Crystal	Case	Theory	Remark	Result
InGaZnO4 (amorphous, low density, 4.75 g/cm³)	O atom (of a hydroxyl; neighbours Zn at 1.95 Å (which has 3 O), In at 2.13 Å (4 O); H at 0.974 Å; 0.97 Å from the defect) at an O vacancy holding two H (charge +2; as one H on metal and a hydroxyl; the missing O was bonded to 2 In and 1 Ga; nearest metals Ga at 1.7 Å, In at 2.0 Å, In at 2.3 Å, In at 3.6 Å and Zn at 4.6 Å)	r²SCAN	such values missed their lab check; a learned potential made the glass	quadrupole coupling C_Q of ¹⁷O 7.07 MHz; field-gradient asymmetry η 0.55
amorphous SiO2 with a surface OH density of 4.1 nm⁻²	band of the Si-O stretch of O bonded to Hf and Si (mixed with the motion of the slab's own bonds; one mode per cell) at the reacting site before the step O-H* + O-HfCl3* → (O)2HfCl2* + HCl (earlier: HfCl4 binds at O-H and loses Cl as HCl), 1.5 nm² cell	r2SCAN+rVV10	not checked against measurements; one small patch, and a learned potential made the glass	infrared intensity (per cell, field normal to the surface) 330 km/mol